First-principles data

Y12Cu11WO28 in P1 by r2SCAN+U (remark: the magnetic order is undecided) => net moment 0.02 μB per atom
kyanite (Al2SiO5) by HSE06 => net moment 0.00 μB per atom
K2Cu4NiCoS5 in I-4m2 by r2SCAN => net moment 0.00 μB per atom
NiSi2Sb in P4/nmm by r2SCAN+rVV10 => net moment 0.00 μB per atom
hafnium titanium oxide HfTi2O5 in P2_1/c by r2SCAN+U => net moment 0.00 μB per atom
Ta30Ir7Cu3 intermetallic in Pmmm by r2SCAN => net moment 0.00 μB per atom
NbSbSe4 in P2_1/m by r2SCAN+rVV10 => net moment 0.00 μB per atom
Ba3Fe3O6(AsO4) in P2_13 by r2SCAN+U => net moment 0.00 μB per atom
titanium manganese nitride Ti3Mn2N in R32 by r2SCAN => net moment 0.00 μB per atom
BaTi5GaN2 in Cmcm by r2SCAN => net moment 0.01 μB per atom
Hf3Fe6H8 in I41/a by r2SCAN => net moment 0.99 μB per atom
BiMnO(BO3) in Pnma by r2SCAN+U => net moment 0.00 μB per atom
NdTiTe3 in Cmcm by r2SCAN+rVV10 (remark: 4f moments left out) => net moment 0.06 μB per atom
barium cobalt nitride BaCoN in P6_3/mmc by r2SCAN (remark: the magnetic order is undecided) => net moment 0.67 μB per atom
Ti2VFe intermetallic in Fm-3m by PBEsol => net moment 0.00 μB per atom
Mn2Co3NiSi3 in P63/mcm by r2SCAN => net moment 0.00 μB per atom
lithium nickel aluminum oxide LiNiAl2O4 in C2/m by r2SCAN+U => net moment 0.00 μB per atom
barium tantalum gallium nitride BaTa3GaN in Cmcm by r2SCAN => net moment 0.00 μB per atom
Cr4Tc2NiAl2B6 in Cmmm by PBEsol => net moment 0.00 μB per atom
Nd3Tb3CrBiTe in P-6 by PBEsol (remark: 4f moments left out) => net moment 0.00 μB per atom
copper gallium oxide CuGa3O5 in P4/nmm by r2SCAN => net moment 0.00 μB per atom
potassium vanadium sulfide K2V2S5 in C2/c by r2SCAN+rVV10 => net moment 0.22 μB per atom
Ge3O5 in P2_1/c by r2SCAN => net moment 0.00 μB per atom
Rb2CuFeCl6 in Fm-3m by HSE06+D3 => net moment 0.00 μB per atom